Computed values

Calculations on the gas-phase dissociative ionization e⁻ + tmeda → (CH3)2NCH2CH2N(CH2)CH3⁺ + H + 2 e⁻ (parent molecule: tetramethylethylenediamine) with CCSD(T)//ωB97X-D3(BJ) yield a thermochemical reaction threshold ΔE(0 K) of 8.98 eV.
Calculations on the gas-phase ion-pair formation e⁻ + InH2Et → InH2⁻ + C2H5⁺ + e⁻ with CCSD(T)//ωB97X-D3(BJ) (remark: not checked against measurements) yield a thermochemical reaction threshold ΔE(0 K) of 9.21 eV.
With B2GP-PLYP-D3(BJ)//ωB97X-D3(BJ), we obtain for the gas-phase dissociative ionization e⁻ + Ti(CF3)(OMe)3 → Ti(OMe)3⁺ + CF3 + 2 e⁻ (remark: not checked against measurements) a thermochemical reaction threshold ΔE(0 K) of 9.13 eV.
With CCSD(T)//ωB97X-D3(BJ), we obtain for the gas-phase dissociative ionization e⁻ + Zr(OMe)3 → Zr(OMe)2⁺ + OCH3 + 2 e⁻ (remark: not checked against measurements) a thermochemical reaction threshold ΔE(0 K) of 11.04 eV.
With r²SCAN-D4//ωB97X-D3(BJ), we obtain for the electron-attachment-induced fragmentation of vapor-phase GaH₂(AsH₃) into GaH(AsH₃)⁻ and neutral H (remark: not checked against measurements) a thermochemical reaction threshold ΔE(0 K) of 1.56 eV.
With ωB97M-V//ωB97X-D3(BJ), we obtain for the gas-phase dissociative electron attachment e⁻ + TiCl3(NEt2) → TiCl3⁻ + NEt2 (remark: not checked against measurements) a thermochemical reaction threshold ΔE(0 K) of 0.73 eV.
Calculations on the gas-phase dissociative ionization e⁻ + GeBr4 → GeBr3 + Br⁺ + 2 e⁻ with ωB97M-V//ωB97X-D3(BJ) (remark: not checked against measurements) yield a thermochemical reaction threshold ΔE(0 K) of 14.68 eV.
With PBE0-D3(BJ)//ωB97X-D3(BJ), we obtain for the gas-phase dissociative electron attachment e⁻ + TiCl(NH2)2 → Ti(NH2)2⁻ + Cl (remark: not checked against measurements) a thermochemical reaction threshold ΔE(0 K) of 4.68 eV.
Calculations on the gas-phase ion-pair formation e⁻ + GaMe(NMe2) → Ga(NMe2)⁺ + CH3⁻ + e⁻ with ωB97M-V//ωB97X-D3(BJ) (remark: not checked against measurements) yield a thermochemical reaction threshold ΔE(0 K) of 8.38 eV.
With B2GP-PLYP-D3(BJ)//ωB97X-D3(BJ), we obtain for the gas-phase dissociative electron attachment e⁻ + SiMe(NH2)3 → SiMe(NH2)2 + NH2⁻ (remark: not checked against measurements) a thermochemical reaction threshold ΔE(0 K) of 4.06 eV.
With B2GP-PLYP-D3(BJ)//ωB97X-D3(BJ), we obtain for the gas-phase dissociative ionization e⁻ + AsH2(OMe) → AsH(OMe) + H⁺ + 2 e⁻ (remark: not checked against measurements) a thermochemical reaction threshold ΔE(0 K) of 16.45 eV.
Calculations on the fragmentation of an isolated GeCl₃(OH) molecule into GeCl₃⁻ and OH upon electron attachment with B2GP-PLYP-D3(BJ)//ωB97X-D3(BJ) (remark: not checked against measurements) yield a thermochemical reaction threshold ΔE(0 K) of 0.34 eV.
With r²SCAN-D4//ωB97X-D3(BJ), we obtain for the gas-phase ion-pair formation e⁻ + MoCl2(NCMe)2 → MoCl2(NCMe)⁻ + MeCN⁺ + e⁻ (NCMe: acetonitrile) (remark: not checked against measurements; a ground state's spin is unsure) a thermochemical reaction threshold ΔE(0 K) of 10.60 eV.
With PBE0-D3(BJ)//ωB97X-D3(BJ), we obtain for the CHF₂⁻ + CF₃CH₂ fragmentation channel in DEA to gaseous CF₃CH₂CHF₂ (parent molecule: 1,1,1,3,3-pentafluoropropane) (remark: not checked against measurements) a thermochemical reaction threshold ΔE(0 K) of 3.40 eV.
Calculations on the gas-phase electron–HfHCl₃ collision process yielding the HfCl₃⁺ fragment ion, a neutral H atom and 2 free electrons with PBE0-D3(BJ)//ωB97X-D3(BJ) (remark: not checked against measurements) yield a thermochemical reaction threshold ΔE(0 K) of 10.88 eV.
With ωB97M-V//ωB97X-D3(BJ), we obtain for the electron-attachment-induced fragmentation of vapor-phase IrCl₂Br₂ into IrCl₂Br⁻ and neutral Br (remark: not checked against measurements; a ground state's spin is unsure) a thermochemical reaction threshold ΔE(0 K) of -1.95 eV.